Computed values

Within transition-state theory on rev-vdW-DF2//r2SCAN+rVV10 (no better than guessing on published processes), the initial uptake of MoO2Cl2 with no inhibitor on uncovered NiAl(110) compared with amorphous HfO₂ having an OH density of 6.7 nm⁻² (precursor at 10 Pa) (remark: this method missed its lab check on sticking probabilities; first steps on ideal surfaces, not a film's selectivity; one patch of a glass that a learned potential made; the limits are for a further step that takes 1 s or no time; this approach missed its lab check on selectivity; uptake on NiAl(110) may be too high) is found to have a lower limit of log10 of the uptake rate on NiAl(110) over that on HfO₂ at 400 °C of -1.1, a lower limit of log10 of the uptake rate on NiAl(110) over that on HfO₂ at 550 °C of -3.7, an upper limit of log10 of the uptake rate on NiAl(110) over that on HfO₂ at 400 °C of 0.1 and an upper limit of log10 of the uptake rate on NiAl(110) over that on HfO₂ at 550 °C of 0.4.